| Formula | Space group | Case | Functional | Remark | E_vac − E_F [eV] |
|---|---|---|---|---|---|
| BaMg2Ag2Ga2 | R-3m | (10-11) surface, 11.6 Å film | DFT-PBEsol | - | 3.52 |
| monoclinic La₂Rh₂Zn | C2/c | (001) face, 7.7-Å-thick slab | DFT-r2SCAN | - | 3.43 |
| rhombohedral Hf₂ZrTiN₄ | R3̄m | (112̄0) face, 7.9-Å-thick slab | rev-vdW-DF2 | - | 3.51 |
| orthorhombic Ga₃NAsSb | Imm2 | (010) face, 9.8-Å-thick slab | DFT-r2SCAN | - | 3.90 |
| monoclinic Pt₇Sn₃ | C2/m | (100) face, 15.2-Å-thick slab | DFT-HSE06 | - | 4.48 |
| RuRh8 | - | (100) film, about 8 Å thick ({110} on the underlying cubic axes) | DFT-HSE06 | - | 4.26 |
| tetragonal Rh₅Cu | P4/mmm | (110) face, 7.6-Å-thick slab | SOGGA | - | 5.08 |
| orthorhombic ScGe₃ | Cmcm | (001) face, 9.5-Å-thick slab | DFT-r2SCAN | - | 4.33 |
| tetragonal Sc₂MoMn | P4mm | (110) face, 6.4-Å-thick slab | r2SCAN+rVV10 | - | 3.64 |
| HfTa₂Mn₃ | - | (110)-cut slab, film thickness ~9 Å | DFT-r2SCAN | doubtful | 4.63 |
| cubic Ti₂WAl | Fm3̄m | (110) face, 4.5-Å-thick slab | HSE12 | - | 4.00 |
| monoclinic V₅Mo₂ | C2/m | (100) face, 13.4-Å-thick slab | DFT (LDA) | - | 4.20 |
| orthorhombic Mg₃PtPd | Cmcm | (001) face, 9.1-Å-thick slab | DFT-HSE06 | - | 4.12 |
| hexagonal Sc₂S | P6₃/mmc | (101̄0) face, 14.8-Å-thick slab | DFT-PBEsol | - | 3.02 |
| SrCaAg₂ | - | (110)-cut slab, film thickness ~11 Å | DFT-PBEsol | - | 2.68 |
| monoclinic Ti₃Al₇ | C2/m | (110) face, 15.0-Å-thick slab | SCAN+rVV10 | - | 4.09 |
| PtPdZn₄ | - | (100)-cut slab, ≈8-Å-thick layer with the outermost Zn substituted by Cd, indices in the ordered crystal's lattice basis | DFT-PBEsol | - | 3.77 |
| hexagonal Ni₃GeTe₂ | P6₃/mmc | isolated sheet, 2-layer stack | rMS-RPBEl | - | 4.14 |
| Sr2IrCuO6 | I4/m | (100) surface, 8.0 Å film | DFT-PBEsol | not the ground state; doubtful | 4.91 |
| Ti5Au2Al | I4/mmm | (100) surface, 8.0 Å film | DFT-PBEsol | - | 4.11 |
| hexagonal Mn₄GaC₂As | P6̄m2 | (112̄0) face, 4.4-Å-thick slab | DFT-HSE06 | doubtful | 4.46 |
| In2AlN2P | Imm2 | (010) surface, 5.0 Å film | DFT (LDA) | - | 4.32 |
| Sc₃BiTe₂ | - | (001)-cut slab, with a thickness of about 12 Å, orientation given in the ordered crystal's own axes | mBEEF | - | 3.35 |
| Ti6GaN | - | (11-20) film, about 12 Å thick (on the ordered crystal's own axes) | DFT (LDA) | - | 3.89 |